First-principles data

At the HSE06 on r2SCAN+rVV10 geometries level, Si-doped t-ZrO2 (P42/nmc) with 3.12% cation substitution and 3.12% of O sites vacant, the vacancies left uncompensated (zero pressure, one Zr31SiO62 SQS) (remark: not checked against measurements) shows a highest filled level relative to the polar Pca21 phase's (aligned at the anions) of -0.25 eV and a lowest empty level relative to the polar Pca21 phase's (aligned at the anions) of -0.03 eV.

At the optB88-vdW//rev-vdW-DF2 level, the surface reaction OC(O)CC(O)CF2O_ads → OC(O)CC(O)CFO_ads + F_ads on single-crystal Cu(111) (remark: not checked against measurements) shows a reaction energy (each species adsorbed separately) of -0.63 eV.